Compound; System; Theory; Remark; Result
a shorted capacitor of polar (Pca21) Hf0.5Zr0.5O2 (001) between Al(111) electrodes; 8 cation planes thick, ordered alloy, fcc Al strained to fit the film, abrupt single-domain model, polarization counted from cubic fluorite; RPBE on r2SCAN+rVV10 geometries; "not checked against measurements; the electrode is strained by up to 6.9%"; electric field in the film perpendicular to the interfaces (positive in the polarisation direction) 0.1 MV/cm
zinc oxide; tin incorporated on the zinc sublattice, charge state +2, free-carrier scattering neglected, defect concentration 1 × 10²⁰ cm⁻³, T = 300 K, RTA; HSE06 (partly with r2SCAN force constants) + T-matrix and Boltzmann transport; "the same calculation in r2SCAN missed its lab check on dopants that give free carriers; the defect's scattering is probably a little low; the change in the bonds probably reaches beyond the atoms calculated"; "phonon frequency at 50% cumulative lattice thermal conductivity 1.8 THz; phonon mean-free-path threshold below which 50% of heat conduction occurs 170 nm"
one F atom replacing one O atom in amorphous In-Ga-Zn oxide (In:Ga:Zn atomic ratio 1:2:1); O site coordinated by one Zn (1.99 Å), two In (2.16, 2.23 Å) and one Ga (2.18 Å) in the pristine host, Fermi level at CBM, relative to ½F₂ and ½O₂; HSE06 (relaxed in HSE06); "a learned potential made the glass; not checked against measurements; one site in one model; includes a lasting rearrangement of the glass"; E_form, charge state -1 -0.12 eV
wz-AlN with a cation-site In concentration of 33.3%; (0001) growth plane, +1% biaxial strain, one quasi-random Al₃₂In₁₆N₄₈ simulation cell, free of domain walls; DFT-LDA; the same calculation in r2SCAN+rVV10 missed its lab check; effective d33 of a film clamped by its substrate, along the film normal 4.94 pm/V